{"compound": "Ag1 C1 Y2", "space_group": "R-3m, No. 166", "method": "PBEsol", "average DOS within approximately ±0.2 eV of the Fermi level [states/eV per atom]": 0.904, "average vF [10⁵ m/s]": 2.948, "G_VRH [GPa]": 35.39, "polycrystalline Young's modulus (Hill) [GPa]": 92.39, "elastic constant C11 [GPa]": 134.3, "elastic constant C12 [GPa]": 46.67}
{"compound": "ScIn2N3", "space_group": "Cmc21", "method": "PBEsol", "mh* (harmonic average over directions) [m_0]": 0.777, "G_VRH [GPa]": 49.33, "polycrystalline Young's modulus (Hill) [GPa]": 132.4, "Hill-averaged Poisson ratio": 0.342, "longitudinal acoustic velocity (polycrystalline average) [km s⁻¹]": 5.932}